Computed values

Task: estimate the DD-r2SCAN result for tantalum incorporated on the hafnium sublattice in HfO2 (Pca21, no. 29) (net spin moment: 0 μB for charge +1, 1 μB for charge 0) (remark: such barriers missed their lab check, and real ones can be far lower).
Answer: classical electron-capture energy barrier from the crossing of the configuration-coordinate curves, initial charge +1 0.26 eV and nonradiative electron capture barrier in the Marcus approximation, charge state +1 before capture 0.20 eV